WF6 adsorbed on aminated monoclinic HfO2 (001) with surface densities of 3.8 bridging NH2 and 3.8 bridging OH per nm², non-dissociative adsorption, θ = 0.95 nm⁻² by rev-vdW-DF2//r²SCAN+rVV10 (remark: not checked against measurements; the surface is metastable, as it has a lower form; at best metastable, as a reacted form is lower in r2SCAN+rVV10) → ΔE_ads (negative means binding) -0.85 eV